Computed values

According to r2SCAN, substitutional Ta on Ru sites at the Σ3 (112)[1-10] STGB in CsCl-structured RuAl (solute coverage 1.15 atoms/nm²) has a shortest Ta-Ru distance of 2.47 Å, a shortest Ta-Al distance of 2.68 Å, a Bader charge of the Ta solute of 0.88 e and an expansion normal to the boundary, relative to the clean one of 0.03 Å.
According to r2SCAN, Ta segregated to the Σ7 (21-30)[0001] symmetric tilt GB in hexagonal close-packed Ru (on Ru sites, solute coverage 3.28 atoms/nm²) has a shortest Ta-Ru distance of 2.68 Å, a Bader charge of the Ta solute of 1.40 e and an expansion normal to the boundary, relative to the clean one of 0.06 Å.